First-principles data

Mg4TeSe2S (space group P-4m2) by AMSET without the carriers' screening of phonons (r²SCAN's bands fitted to HSE06's, with spin-orbit coupling) → thermoelectric power from AMSET for 10¹⁹ holes/cm³ at 600 K 511 μV K⁻¹, intrinsic hole–polar-phonon scattering rate at 600 K 322.0 per ps, relative contribution of polar optical phonons to hole scattering in the pure crystal at 600 K 75 %
CdI2-type silicon disulfide (space group P-3m1), temperature: 600, carriers: holes, doping: 19 by AMSET, without screening, in r²SCAN with spin-orbit coupling → thermoelectric power from AMSET for 10¹⁹ holes/cm³ at 600 K 563 μV K⁻¹
gallium antimonide (GaSb) by AMSET without the carriers' screening of phonons (r²SCAN's bands fitted to HSE06's, with spin-orbit coupling) → thermoelectric power from AMSET for 10¹⁹ holes/cm³ at 600 K 304 μV K⁻¹, intrinsic hole–polar-phonon scattering rate at 600 K 10.2 per ps, relative contribution of polar optical phonons to hole scattering in the pure crystal at 600 K 67 %, hole conductivity σp from AMSET (10¹⁹ holes/cm³, 600 K) 343 S/cm
CaZn2P2 (space group P-3m1), temperature: 600, bands: hse06, carriers: holes, doping: 19 by AMSET without the carriers' screening of phonons (r²SCAN's bands fitted to HSE06's, with spin-orbit coupling) → thermoelectric power from AMSET for 10¹⁹ holes/cm³ at 600 K 356 μV K⁻¹, maximum p-type power factor at 600 K from AMSET 20.0 μW/(cm K²), peak thermoelectric power factor (PF) for holes along the most favorable axis calculated with AMSET at 600 K 20.5 μW/(cm K²), AMSET p-type PF_best/PF_worst at 600 K and the optimal doping for the best axis 1.1, peak p-type ZT at 600 K with an assumed lattice thermal conductivity 0.61